With r2SCAN+rVV10, we obtain for a C atom (in C2F3O2, which has no bond to the surface; bonded to 2 O and C) of reacted CF3COOH (split into C2F3O2 (with no bond to the surface) and H (on N)) on NH2- and NH-covered beta-phase Si3N4(0001) (6.0 and 6.0 per nm², respectively) (surface coverage 0.67 nm⁻²) (remark: other products may be lower) a shortest C-O bond distance of 1.23 angstrom, a C-O bond length (max) of 1.26 angstrom, an internuclear distance of the carbon-carbon bond of 1.56 angstrom and a height above the topmost non-hydrogen atom of the adsorbate-free surface of 1.7 angstrom.